Formula & Symmetry & Theory & Highest phonon frequency [cm-1] & Highest longitudinal phonon frequency at gamma [cm-1] & Mean phonon frequency [cm-1] & Debye temperature of the mean phonon frequency [K] & Widest phonon gap [cm-1] & Zero point energy [meV/atom] \\
\hline
cubic Bi₁₂SiO₂₀ & I23 & r2SCAN meta-GGA & 882 & 882 & 290 & 557 & 207 & 54.0 \\